First-principles data

Compound  Symmetry  Case  Functional  Remark  Result
H-adatom-covered hexagonal MoSi2(10-11) (Si-terminated)  -  1.07 nm² cell  RPBE//rev-vdW-DF2  not checked against measurements; lies above a mixture of thinner and denser layers in rev-vdW-DF2  mean formation energy per adsorbate (9.4 per nm², against H2(g)) -0.13 eV
Se vacancy with added N near the interface of amorphous HfO2 on monolayer WSe2  -  1.6 Å into the monolayer WSe2 from interface 1  HISS  one site in one model; not checked against measurements  binding energy (positive if bound) relative to a free N atom (charge 0 before and after) 6.13 eV; binding energy (positive if bound) relative to a free N atom (charge -1 before and after) 6.90 eV; binding energy (positive if bound) relative to a free N atom (Fermi level at the VBM of monolayer WSe2) 6.13 eV; binding energy (positive if bound) relative to a free N atom (Fermi level at mid-gap of monolayer WSe2) 6.76 eV; binding energy (positive if bound) relative to a free N atom (Fermi level at the CBM of monolayer WSe2) 6.81 eV
non-crystalline InGaZnO4 formed by cooling at 270 kelvin per picosecond  -  O atom (bonded to 2 Ga and 1 Zn; 2.50 Å from the defect) at an O vacancy (charge 0; the missing O was bonded to 2 In, 1 Ga and 1 Zn; nearest metals Zn at 1.8 Å, In at 1.9 Å, In at 2.7 Å, Ga at 3.3 Å and Ga at 3.5 Å)  HSE06 on r2SCAN geometries  such values missed their lab check; a learned potential made the glass; includes a lasting rearrangement of the glass  quadrupole coupling C_Q of ¹⁷O 5.10 MHz
α-quartz SiO2(0001) with a geminal silanol density of 9.7 nm⁻²  -  F atom (bonded to O of the surface; accepting an H bond from O) of reacted F2 (split into FHO (with OH from the slab, with no bond to the surface) and F (on Si)), coverage 0.70 per nm²  PBEsol ΔSCF on r2SCAN+rVV10 geometries  not checked against measurements; other products may be lower; less sure, as electrons probably drifted into a level that the hole pulls down  core-level F 1s binding-energy shift (relative to F bonded to F in gaseous F2) -4.11 eV
fluorite-type AuGa2  -  r2SCAN structure  HSE06 + Boltzmann transport with a constant mean free path  not checked against measurements  transverse orbital magnetoresistance Δρ/ρ (averaged over three axes, with field times mean free path at 100 T nm) 0.96 %; transverse orbital magnetoresistance Δρ/ρ (averaged over three axes, with field times mean free path at 1000 T nm) 25 %; longitudinal orbital magnetoresistance Δρ/ρ (averaged over three axes, with field times mean free path at 100 T nm) 0.67 %; longitudinal orbital magnetoresistance Δρ/ρ (averaged over three axes, with field times mean free path at 1000 T nm) 18 %
CdTe  -  substitutional Sn impurity at the Te site, with the pure elements as reservoirs  r2SCAN+rVV10 with HSE06 band edges  not checked against measurements  formation energy with Fermi level in mid gap 3.00 eV; most stable charge with Fermi level in mid gap 0.00 e
the gas-phase dissociation SnMe2I2 → SnMeI2 + CH3  -  -  r2SCAN-D4//ωB97X-D3(BJ)  not checked against measurements  bond dissociation energy at 0 K 2.47 eV
V_O defect in amorphous In-Ga-Zn oxide, In/Ga/Zn = 5/1/6  -  mean over samples  HSE06  a learned potential made the glass; not checked against measurements; the RPA puts such levels lower in energy; some of its traps are shallow in r2SCAN, and may ionise in a larger cell  transition level below conduction band (+2/0, between each charge's most stable site) -0.40 eV
fluorine-passivated Si(100)-2×1 surface with a single F on every dimer atom  -  Hf atom (bonded to 4 Cl, and to F of the surface) of intact adsorbed HfCl4, coverage 0.85 per nm²  PBEsol ΔSCF on r2SCAN+rVV10 geometries  not checked against measurements; at best metastable, as a reacted form is lower; less sure, as electrons probably drifted into a level that the hole pulls down; less sure for a transition metal in a compound  core-level Hf 4f7/2 binding-energy shift (relative to Hf bonded to 4 Cl in gaseous HfCl4) -0.98 eV
vacancy-compensated Nd-doped Pca2₁ ZrO2, Nd on 12.5% of cation sites and vacancies on 3.12% of O sites  -  stress-free, one quasi-random Zr28Nd4O62 cell  r2SCAN  not checked against measurements; the polar phase is strongly distorted  mean optical permittivity 4.91
β-Ga2O3  -  substitutional Ca impurity at the Ga site, in its lowest form at each charge  DD-r2SCAN  not checked against measurements  relaxation volume (charge 0) 13.3 Å³
Si–N bond cleavage in Si(CH3)2(NH2)-NHSiH3 (a cluster model of SiCN) by F⁻ in aqueous solution  -  3 further explicit waters, etchant at 1 mol/L, associative path  LC-ωPBE-D3(BJ)/SMD//B3LYP-D4  this method missed its lab check; the change with temperature is unreliable; ωB97M-V's Si-N barriers are far below those from measured etch rates  log10 of the Eyring rate per bond in s⁻¹ (80 °C, 1 mol/L of etchant) -4.1
the reaction CH2CHC* + O* → CHCHC* + OH* on Ir(211)  -  -  optB88-vdW//rev-vdW-DF2  the same calculation in rev-vdW-DF2 missed its lab check  activation barrier from the separately adsorbed reactants 1.67 eV
HfO4Zr  Pc  defect pair of a missing O atom and a substitutional F impurity at the O site, polar orthorhombic phase, Hf and Zr in alternate (001) planes, charge 0, spin 1/2, on the O site with 2 Hf and 1 Zr at a mean 2.11 Å and the O site with 2 Hf and 2 Zr at a mean 2.19 Å, about C1 symmetry, nucleus: Zr with 6 O at 2.07 to 2.25 Å, with the most spin  r2SCAN on HSE06 geometries  not checked against measurements  quadrupole coupling eQVzz/h of ⁹¹Zr -26.1 MHz
the reaction cyclo[C(CH(CH2)(CH3))CHCC(CH3)(O)CHCH]* → cyclo[C(CH(CH2)2)CHCC(CH3)(O)CHCH]* + H* on Ru(10-15)  -  -  rev-vdW-DF2  this method missed its lab check  activation barrier from the adsorbed reactant 0.79 eV
amorphous In-Ga-Zn-O (In:Ga:Zn = 2:1:3)  -  O atom (bonded to 1 In and 3 Zn; 2.69 Å from the defect) at an O vacancy holding one H (charge -1; as H on metal; the missing O was bonded to 2 In and 2 Zn; nearest metals Zn at 1.9 Å, In at 1.9 Å, Zn at 2.3 Å, In at 2.6 Å and Zn at 3.7 Å)  HSE06 on r2SCAN geometries  such values missed their lab check; a learned potential made the glass; it may ionize in a larger cell; metals trap two of the electrons, and in HSE06 such forms are almost never as stable as charge +1  quadrupole coupling C_Q of ¹⁷O -2.14 MHz